Computed values

B3LYP predicts that Ge on the B site in LiBaBO3 in P2_1/c, No. 14 (substitution level 1/8) (remark: doubtful: the cell isn't fully relaxed) has a computed widest gap in the density of states around E_F of 2.463 eV, a computed energy of the lowest unoccupied state relative to the highest occupied state of 2.319 eV, a net spin magnetization integrated over the cell of 1 μ_B and a largest single-site spin moment (m_max) of 0.130 μ_B.

DFT-r2SCAN predicts that C substituting for N (site 5 of 8) in Cr2TiNbN4 in P1 (1 in 16) (remark: doubtful: it includes the strain energy of another functional's geometry) has a substitution energy E_sub of 1.67 eV.

DFT-r2SCAN gives Hf on the Y site in Y-Ir-Bi compound YIrBi in P31m, No. 157 (substitution level 1/9) a DOS within ~0.4 eV of E_F of 0.420 states/eV per atom.

PET-OMAD-S+D3(BJ) (machine-learned potential) gives neutral Te on the Sb site (site 2 of 3) in ScSbSeTe2 in P1, No. 1 (pure-element reservoirs, 30-atom supercell) a defect formation enthalpy ΔH_f of 0.59 eV.

r2SCAN+rVV10 predicts that the (001) surface of SrNi2In2 in C2/m (9.6 Å film) has an electron work function of 4.11 eV.

DFT-r2SCAN predicts that the (1 0 0) surface plane of Nb-W compound NbW8 in I4/mmm, No. 139 (thickness t = 19.0 Å) has an electron work function of 4.36 eV.

optB88-vdW predicts that the neutral H interstitial in cesium lithium cadmium oxide CsLiCdO2 in C2/m, No. 12 (pure-element reservoirs, 30-atom supercell) (remark: doubtful: it includes the strain energy of another functional's geometry) has a defect formation enthalpy ΔH_f of 0.88 eV.

PBEsol+D3+SOC predicts that a nanosheet of GaSF in P3m1, No. 156 (4 monolayers) (remark: doubtful) has an electron work function of 3.14 eV.

HSEsol predicts that a nanosheet of Ge6SnTe8 in R-3, No. 148 (1L nanosheet) has an ionization potential (IP) of 5.38 eV.

DFT-HSE06 predicts that ordered CsNa0.5Li1.5As in Pm, No. 6 has a computed widest gap in the density of states around E_F of 1.140 eV and a computed energy of the lowest unoccupied state relative to the highest occupied state of 1.140 eV.

DFT-PBEsol predicts that ordered Pb2SnS1.5Se1.5 in Cm, No. 8 has a G_Hill of 27.31 GPa, a Young's modulus (Voigt–Reuss–Hill average) of 69.12 GPa and a ν_VRH of 0.266.

DFT (LDA) predicts that a neutral Co-on-Li antisite in LiZrCoGe in F-43m (32-atom cell, from the pure elements) has a defect formation enthalpy ΔH_f of 1.15 eV.